Calculated properties

According to PBEsol ΔSCF on r2SCAN+rVV10 geometries, a surface Ga atom (bonded to 3 O, and to N of the adsorbate; 0.1 Å below the adsorbate-free surface's top heavy atom) beside intact adsorbed pyridine on bare β-Ga2O3(010) (coverage 0.73 per nm²) (remark: its lab check passed, but had no case like this; the surface is metastable, as it has a lower form) has a Ga 2p3/2 core-level shift with respect to the substrate line of -0.06 eV.

At the PBEsol ΔSCF on r2SCAN+rVV10 geometries level, a Ga atom (in CH3Ga; bonded to C, and to 3 O of the surface) of the adsorbed product of the step O-H* + O-GaMe2* → (O)2GaMe* + CH4 (earlier: GaMe3 binds at O-H and loses Me as CH4) on hydroxylated wurtzite ZnO(0001), with 5.6 bridging OH per nm² (coverage 0.92 per nm²) (remark: not checked against measurements; the slab has an unscreened polarization field; the product may have lower forms) shows a ΔBE(Ga 2p3/2) relative to Ga bonded to 3 C in GaMe3(g) of -3.22 eV.

According to HSE06 ΔSCF on r2SCAN+rVV10 geometries, a surface Ga atom (bonded to 3 N, and to O of the adsorbate; level with the adsorbate-free surface's top heavy atom) beside intact adsorbed O3 on pristine GaN (10-10) facet (coverage 1.01 per nm²) (remark: its lab check passed, but had no case like this; at best metastable, as a reacted form is lower) has a Ga 2p3/2 core-level shift with respect to the substrate line of 0.51 eV.

According to HSE06 ΔSCF on r2SCAN+rVV10 geometries, a Ga atom (in C2H6Ga; bonded to 2 C, and to Cl of the surface) of reacted GaMe3 (split into C2H6ClGa (with Cl from the slab, with no bond to the surface) and CH3 (on Si)) on chlorine-terminated (101) surface of α-cristobalite SiO2 with 4.9 Cl atoms/nm² (coverage 0.61 per nm²) (remark: not checked against measurements; other products may be lower) has a ΔBE(Ga 2p3/2) relative to Ga bonded to 3 C in GaMe3(g) of 0.33 eV.

At the r2SCAN ΔSCF on r2SCAN+rVV10 geometries level, a surface Ga atom (bonded to 3 O, and to N of the adsorbate; 1.2 Å below the adsorbate-free surface's top heavy atom) beside intact adsorbed Ga(NMe2)3 on amorphous InGaZnO4 with 6.9 OH per nm² (coverage 0.86 per nm²) (remark: its lab check passed, but had no case like this; one small patch, and a learned potential made the glass; the surface is metastable, as it has a lower form; a bond of the surface opens) shows a Ga 2p3/2 core-level shift with respect to the substrate line of 0.48 eV, a Ga 2p3/2 initial-state shift vs. the substrate line of 0.27 eV and a final-state contribution to the Ga 2p3/2 core-level shift relative to the substrate peak of 0.21 eV.